Compound, Space group, Functional, Inversion energy by r2SCAN (negative if inverted) [eV]
Bi2Cd5O8, I4/mmm, r²SCAN with spin-orbit coupling, -0.97
KNaHgSn, P2₁/m, r²SCAN with spin-orbit coupling, 0.21
HfRuB₂, Pnma, r²SCAN with spin-orbit coupling, 0.31
HfPdGe, Pnma, r²SCAN with spin-orbit coupling, -1.82
AgGa₄GeSb₃, P-43m, r²SCAN with spin-orbit coupling, -0.76
BaCdInBi₂, P6₃/mmc, r²SCAN with spin-orbit coupling, -0.93
Sb₂Po₂Se, R-3m, r²SCAN with spin-orbit coupling, -0.79